Task: estimate the r2SCAN with spin–orbit coupling result for holes in Nd2O2(CN2) (space group P-3m1).
Answer: Seebeck coefficient α for a doping density of 1e+18/cm³ at 900 K 858 uV/K, Seebeck coefficient α for a doping density of 1e+19/cm³ at 900 K 660 uV/K, Seebeck coefficient α for a doping density of 1e+20/cm³ at 900 K 461 uV/K and Seebeck coefficient α for a doping density of 1e+21/cm³ at 900 K 264 uV/K

Task: estimate the r2SCAN with spin–orbit coupling result for holes in BaGa2(P2O7)2 (space group P-1) (remark: The holes are so heavy that they may hop rather than move in bands, which the calculation assumes).
Answer: Seebeck coefficient α for a doping density of 1e+18/cm³ at 900 K 809 uV/K, Seebeck coefficient α for a doping density of 1e+19/cm³ at 900 K 610 uV/K, Seebeck coefficient α for a doping density of 1e+20/cm³ at 900 K 412 uV/K and Seebeck coefficient α for a doping density of 1e+21/cm³ at 900 K 214 uV/K

Q: What does r2SCAN with spin–orbit coupling give for n-type conduction in CaLa2S2F4 (space group I4/mmm, #139)?
A: The Seebeck coefficient α for a doping density of 1e+18/cm³ at 900 K is -586 uV/K, the Seebeck coefficient α for a doping density of 1e+19/cm³ at 900 K is -388 uV/K and the Seebeck coefficient α for a doping density of 1e+20/cm³ at 900 K is -194 uV/K.

Task: estimate the HSE06 with spin–orbit coupling result for electrons in wurtzite GaP (space group P63mc).
Answer: Seebeck coefficient α for a doping density of 1e+18/cm³ at 900 K -744 uV/K, Seebeck coefficient α for a doping density of 1e+19/cm³ at 900 K -546 uV/K, Seebeck coefficient α for a doping density of 1e+20/cm³ at 900 K -348 uV/K and Seebeck coefficient α for a doping density of 1e+21/cm³ at 900 K -158 uV/K

Task: estimate the r2SCAN with spin–orbit coupling result for p-type conduction in WMoS4 (space group Amm2, #38) (remark: The undoped crystal's own electrons and holes change the coefficient by 10 μV/K or more up to 10¹⁸ per cm³ at 900 K, and the second set's often at heavier doping and lower temperature too. Those values hang on the gap, and on giving electrons and holes the same relaxation time. r2SCAN usually makes a gap too narrow. HSE06 gives these bands a gap of 1.49 eV).
Answer: Seebeck coefficient α for a doping density of 1e+18/cm³ at 900 K 554 uV/K, Seebeck coefficient α for a doping density of 1e+19/cm³ at 900 K 406 uV/K, Seebeck coefficient α for a doping density of 1e+20/cm³ at 900 K 217 uV/K and Seebeck coefficient α for a doping density of 1e+21/cm³ at 900 K 84 uV/K

Q: What does HSE06 with spin–orbit coupling give for holes in Bi2Te3 (space group R3m)?
A: The Seebeck coefficient α for a doping density of 1e+18/cm³ at 900 K is -62 uV/K, the Seebeck coefficient α for a doping density of 1e+19/cm³ at 900 K is -17 uV/K, the Seebeck coefficient α for a doping density of 1e+20/cm³ at 900 K is 232 uV/K and the Seebeck coefficient α for a doping density of 1e+21/cm³ at 900 K is 150 uV/K.

Q: What does HSE06 with spin–orbit coupling give for n-type conduction in SrAg2SnS4 (space group I222, #23)?
A: The Seebeck coefficient α for a doping density of 1e+18/cm³ at 900 K is -486 uV/K, the Seebeck coefficient α for a doping density of 1e+19/cm³ at 900 K is -292 uV/K and the Seebeck coefficient α for a doping density of 1e+20/cm³ at 900 K is -121 uV/K.

Q: What does r2SCAN with spin–orbit coupling give for n-type conduction in tricadmium silicate (space group P4/nmm, #129)?
A: The Seebeck coefficient α for a doping density of 1e+18/cm³ at 900 K is -475 uV/K, the Seebeck coefficient α for a doping density of 1e+19/cm³ at 900 K is -280 uV/K and the Seebeck coefficient α for a doping density of 1e+20/cm³ at 900 K is -113 uV/K.

Q: What does HSE06 with spin–orbit coupling give for n-type conduction in Ca2BiSbO6 (space group R3, #146)?
A: The Seebeck coefficient α for a doping density of 1e+18/cm³ at 900 K is -720 uV/K, the Seebeck coefficient α for a doping density of 1e+19/cm³ at 900 K is -522 uV/K, the Seebeck coefficient α for a doping density of 1e+20/cm³ at 900 K is -326 uV/K and the Seebeck coefficient α for a doping density of 1e+21/cm³ at 900 K is -143 uV/K.

Q: What does r2SCAN with spin–orbit coupling give for p-type conduction in PdSiSe3 (space group C2/m, #12) (remark: The undoped crystal's own electrons and holes change the coefficient by 10 μV/K or more up to 10¹⁸ per cm³ at 900 K, and the second set's often at heavier doping and lower temperature too. Those values hang on the gap, and on giving electrons and holes the same relaxation time. r2SCAN usually makes a gap too narrow. HSE06 gives these bands a gap of 1.82 eV)?
A: The Seebeck coefficient α for a doping density of 1e+18/cm³ at 900 K is 474 uV/K, the Seebeck coefficient α for a doping density of 1e+19/cm³ at 900 K is 592 uV/K, the Seebeck coefficient α for a doping density of 1e+20/cm³ at 900 K is 399 uV/K and the Seebeck coefficient α for a doping density of 1e+21/cm³ at 900 K is 210 uV/K.

Task: estimate the r2SCAN with spin–orbit coupling result for p-type conduction in CaBiO3 (space group P21/c, #14) (remark: The undoped crystal's own electrons and holes change the coefficient by 10 μV/K or more up to 10¹⁹ per cm³ at 900 K, and the second set's often at heavier doping and lower temperature too. Those values hang on the gap, and on giving electrons and holes the same relaxation time. r2SCAN usually makes a gap too narrow. HSE06 gives these bands a gap of 1.44 eV).
Answer: Seebeck coefficient α for a doping density of 1e+18/cm³ at 900 K 198 uV/K, Seebeck coefficient α for a doping density of 1e+19/cm³ at 900 K 521 uV/K, Seebeck coefficient α for a doping density of 1e+20/cm³ at 900 K 338 uV/K and Seebeck coefficient α for a doping density of 1e+21/cm³ at 900 K 144 uV/K

Q: What does HSE06 with spin–orbit coupling give for holes in CaLaAgF6 (space group P3) (remark: The holes are so heavy that they may hop rather than move in bands, which the calculation assumes)?
A: The Seebeck coefficient α for a doping density of 1e+18/cm³ at 900 K is 843 uV/K, the Seebeck coefficient α for a doping density of 1e+19/cm³ at 900 K is 645 uV/K, the Seebeck coefficient α for a doping density of 1e+20/cm³ at 900 K is 446 uV/K and the Seebeck coefficient α for a doping density of 1e+21/cm³ at 900 K is 247 uV/K.